{"compound": "WSeTe", "system": "sheet", "method": "PBEsol", "a [Å]": 3.378, "average nearest-neighbor distance ⟨dNN⟩ [Å]": 2.591, "thickness between the outermost atoms [Å]": 3.489, "shortest Te nearest-neighbour distance [Å]": 2.699, "d_max from Te to its first coordination shell [Å]": 2.699}
{"compound": "ZrSi4C3Ge2", "space_group": "#160", "method": "PBE", "density of states within about 0.2 eV of the Fermi energy [states/eV per atom]": 0.312}
{"compound": "LiBGeO4", "space_group": "#82", "method": "PBEsol", "computed bandgap [eV]": 4.5}
{"compound": "Co3Fe", "space_group": "#221", "method": "optB88-vdW", "mean atomic volume [Å³ per atom]": 11}